Calculated properties

Ca2PdAl3 (space group P63/mmc), (10-10) surface, 4.8 Å film by r²SCAN => N(E) within ~0.2 eV of EF 0.842 states/eV per atom
ordered Zr₀.₅Ti₁.₅N (space group Amm2, #38) by r²SCAN => N(E) within ~0.2 eV of EF 0.456 states/eV per atom
Hägg carbide chi-Fe₅C₂ (001), film 7.3 angstroms in thickness by HSE => N(E) within ~0.2 eV of EF 0.199 states/eV per atom, near-EF spin polarization -60.97 %, maximum site-projected spin moment 3.005 μB
WRhPt (110) (space group I4mm, #107), film 11.7 angstroms in thickness by GGA-PBEsol => N(E) within ~0.2 eV of EF 0.918 states/eV per atom
Mo₂RuNi, slab model of the (100) surface, film thickness ca. 8 Å, Miller indices {110} referred to the underlying tetragonal lattice by HSE => N(E) within ~0.2 eV of EF 0.615 states/eV per atom
Pd₄Au₃Al (100) (space group I4/mmm, #139), film 4.1 angstroms in thickness by GGA-PBEsol (remark: doubtful) => N(E) within ~0.2 eV of EF 0.324 states/eV per atom
CaZnSn (space group F-43m), (110) surface, 11.7 Å film by r2SCAN+D3(BJ)-ATM => N(E) within ~0.2 eV of EF 0.147 states/eV per atom
RuIr (space group Pmma, #51) by HLE17 => N(E) within ~0.2 eV of EF 1.094 states/eV per atom, average Fermi velocity 4.513 10⁵ m/s
CaPtGa₂, slab model of the (010) surface, ~10 Å thick, outermost Ca replaced by Eu by HSE => N(E) within ~0.2 eV of EF 0.400 states/eV per atom, near-EF spin polarization -3.97 %, maximum site-projected spin moment 6.980 μB
BaPt₂As₂ (100) (space group I4/mmm, #139), film 8.9 angstroms in thickness by HSE (remark: doubtful) => N(E) within ~0.2 eV of EF 0.208 states/eV per atom
AuAg₄In (space group P3m1, #156) by GGA-PBEsol => N(E) within ~0.2 eV of EF 0.267 states/eV per atom
Ti5RuFe4 (space group P4/mmm) by r²SCAN => N(E) within ~0.2 eV of EF 0.195 states/eV per atom, arithmetic mean of the Voigt and Reuss shear moduli 116.0 GPa, isotropic Young's modulus in the Voigt–Reuss–Hill (VRH) scheme 294.0 GPa, elastic stiffness c11 429.9 GPa, elastic stiffness c12 94.01 GPa, elastic stiffness c13 103.2 GPa
ScNbSi (100) (space group P4/nmm, #129), film 9.6 angstroms in thickness by TASK => N(E) within ~0.2 eV of EF 0.932 states/eV per atom
Pt₂Ag₃ (101) (space group I4/mmm, #139), film 5.5 angstroms in thickness by r2SCAN+SOC (remark: doubtful) => N(E) within ~0.2 eV of EF 0.647 states/eV per atom
ScInAl (11-20) (space group P-6m2, #187), film 7.0 angstroms in thickness by LDA (remark: doubtful) => N(E) within ~0.2 eV of EF 0.760 states/eV per atom
nickel (Ni), (111) surface plane, film 10.0 angstroms in thickness by GGA-PBEsol => N(E) within ~0.2 eV of EF 1.761 states/eV per atom, near-EF spin polarization -80.90 %, maximum site-projected spin moment 0.662 μB